KPt2O4 (potassium platinum oxide) (space group I41/a)
functional: r2SCAN meta-GGA
volume: 15 Å³ per atom

CuMo6Se8 (copper molybdenum selenide) (space group R-3)
functional: r2SCAN meta-GGA
volume: 21 Å³ per atom

PtRuTe4 (space group Pmn21)
functional: r2SCAN meta-GGA
magnetic moment: 0.0 μB per atom

chalcopyrite Ga0.5Al0.5P
functional: r2SCANh
magnetic moment: 0.0 μB per atom

K2NaNi3O6 (potassium sodium nickel oxide) (space group C2/m)
functional: r2SCAN+U
density: 4.64 g/cm³

RbCrICl2 (space group Pc)
functional: r2SCAN+U
largest atomic moment: 3.59 μB
magnetisation: 0.30 T
lead of parallel spins over the best other order: 2 meV per magnetic atom

CaNi(CN)2 (space group P21/m)
functional: r2SCAN+rVV10
density: 2.81 g/cm³
energy above competing phases: 304 meV/atom
cohesive energy: 5.76 eV/atom

yttrium chromate(V) (space group I41/amd)
functional: PET-OMat, quasi-harmonic to first order (on a structure that the potential relaxed and DFT didn't)
mean linear thermal expansion at 300 K by a learned potential: 4.9 10⁻⁶/K
mean linear thermal expansion from 300 to 1000 K by a learned potential: 6.0 10⁻⁶/K
mean Grüneisen parameter at 300 K by a learned potential: 0.72
thermal expansion along a at 300 K by a learned potential: 2.5 10⁻⁶/K
thermal expansion along b at 300 K by a learned potential: 2.5 10⁻⁶/K
thermal expansion along c at 300 K by a learned potential: 9.7 10⁻⁶/K

LiZn2GaO4 (lithium zinc gallium oxide) (space group Cmcm)
functional: r2SCAN meta-GGA
formation energy: -1.9 eV per atom

cobalt dichloride (space group Fd-3m)
functional: r2SCAN+rVV10
splitting of the conduction edge between the spins: 0.00 eV

Li2BaTiO4 (lithium barium titanium oxide) (space group I-42m)
functional: HSE06 hybrid DFT
volume: 13 Å³ per atom

BiHfTaO6 (bismuth hafnium tantalum oxide) (space group Pna21)
functional: DFT (PBEsol)
magnetic moment: 0.0 μB per atom